crystal	space group	theory	result
BaLa2FeO6	R-3	PBEsol	volume 15 Å³ per atom
La₂KRbSe₄	C2/m	rev-vdW-DF2	calculated energy gap 2.3 eV